First-principles data

When the ligand transfer F* + SiCl3(CH3) → Cl* + SiFCl2(CH3), which hands Cl to a top Al atom (originally bonded to 4 F and 2 O) on AlOF in amorphous form (1.39 nm² cell) is calculated with r2SCAN+rVV10 (remark: one site of one small amorphous model; the starting site has a lower form), the r(Cl–Al) for the newly formed bond, product is 2.60 Å.